| Crystal | System | Method | Result |
|---|---|---|---|
| the second transition state in the aqueous cleavage of the Si-Sn bond of Si(OH)3-SnH3 (a cluster model of SiGeSn) by HF | 3 further explicit waters, etchant at 1 mol/L, associative path; at this point: Si-Sn breaks | B3LYP-D4/C-PCM | Si-Sn bond distance (bond to the leaving group) 3.057 angstrom; modulus of the imaginary frequency ω_i 93 cm⁻¹ |
| the third transition state in the aqueous oxidation of the Si-Sn bond of Si(OH)3-SnH3 (a cluster model of SiGeSn) by peracetic acid | 3 further explicit waters, etchant at 1 mol/L, multistep oxidation; at this point: Sn-O forms and O-O breaks | B3LYP-D4/C-PCM | Si-Sn bond distance (bond to the leaving group) 4.211 angstrom; modulus of the imaginary frequency ω_i 376 cm⁻¹ |
| SiGeSn model cluster SiH2(OH)-SnH3 at the first transition state of its silicon–tin bond cleavage by HF in aqueous medium | 3 further explicit waters, etchant at 1 mol/L, associative path; at this point: Si-F forms and 2 H transfers | B3LYP-D4/C-PCM | Si-Sn bond distance (bond to the leaving group) 2.601 angstrom; modulus of the imaginary frequency ω_i 527 cm⁻¹; Si-F distance (forming bond) 1.932 angstrom; angle between the incoming and leaving groups at the reaction center 85 deg |
| the second intermediate in the aqueous oxidation of the Si-Sn bond of Si(OH)3-SnH3 (a cluster model of SiGeSn) by H2O2 | 3 further explicit waters, etchant at 1 mol/L, multistep oxidation; at this point: with the bond broken and a new group on the center | B3LYP-D4/C-PCM | Si-Sn bond distance (bond to the leaving group) 4.479 angstrom |
| fifth intermediate in the aqueous oxidation of the Si-Sn bond of SiF3-SnH3 (a cluster model of SiGeSn) by HO2⁻ | 3 further explicit waters, etchant at 1 mol/L, multistep oxidation; at this point: with the bond broken and a new group on the center | B3LYP-D4/C-PCM | Si-Sn bond distance (bond to the leaving group) 4.377 angstrom |
| first transition state in the aqueous oxidation of the Si-Sn bond of SiF3-SnH3 (a cluster model of SiGeSn) by peracetic acid | 3 further explicit waters, etchant at 1 mol/L, multistep oxidation; at this point: Si-O forms and 2 H transfers | B3LYP-D4/C-PCM | Si-Sn bond distance (bond to the leaving group) 2.587 angstrom; modulus of the imaginary frequency ω_i 156 cm⁻¹; Si-O distance (forming bond) 2.119 angstrom; angle between the incoming and leaving groups at the reaction center 84 deg |
| the fourth transition state in the aqueous cleavage of the Si-Sn bond of SiH3-SnH3 (a cluster model of SiGeSn) by F⁻ | 3 further explicit waters, etchant at 1 mol/L, associative path; at this point: H transfer | B3LYP-D4/C-PCM | Si-Sn bond distance (bond to the leaving group) 4.435 angstrom; modulus of the imaginary frequency ω_i 1200 cm⁻¹ |
| the first intermediate in the aqueous cleavage of the Si-Sn bond of Si(OH)3-SnH3 (a cluster model of SiGeSn) by F⁻ | 3 further explicit waters, etchant at 1 mol/L, associative path; at this point: adduct | B3LYP-D4/C-PCM | Si-Sn bond distance (bond to the leaving group) 2.778 angstrom; internuclear separation R(Si–F) of the new bond 1.712 angstrom; entering group–reaction centre–leaving group bond angle 174 deg |
| the first intermediate in the aqueous cleavage of the Si-Sn bond of SiH2(OH)-SnH3 (a cluster model of SiGeSn) by HF2⁻ | 3 further explicit waters, etchant at 1 mol/L, direct path with no adduct; at this point: with the bond broken and a new group on the center | B3LYP-D4/C-PCM | Si-Sn bond distance (bond to the leaving group) 4.472 angstrom; internuclear separation R(Si–F) of the new bond 1.635 angstrom; entering group–reaction centre–leaving group bond angle 169 deg |
| the third intermediate in the aqueous cleavage of the Si-Sn bond of SiF3-SnH3 (a cluster model of SiGeSn) by water | 3 further explicit waters, in pure water, associative path; at this point: with the bond broken and a new group on the center | B3LYP-D4/C-PCM | Si-Sn bond distance (bond to the leaving group) 4.628 angstrom; internuclear separation R(Si–O) of the new bond 1.582 angstrom; entering group–reaction centre–leaving group bond angle 92 deg |
| intermediate in the aqueous cleavage of the Si-Sn bond of SiH3-SnH3 (a cluster model of SiGeSn) by water | 3 further explicit waters, in pure water, direct path with no adduct; at this point: with the bond broken and a new group on the center | B3LYP-D4/C-PCM | Si-Sn bond distance (bond to the leaving group) 5.296 angstrom; internuclear separation R(Si–O) of the new bond 1.668 angstrom; entering group–reaction centre–leaving group bond angle 34 deg |
| intermediate in the aqueous oxidation of the Si-Sn bond of Si(OH)3-SnH3 (a cluster model of SiGeSn) by HO2⁻ | 3 further explicit waters, etchant at 1 mol/L, multistep oxidation; at this point: adduct | B3LYP-D4/C-PCM | Si-Sn bond distance (bond to the leaving group) 2.800 angstrom |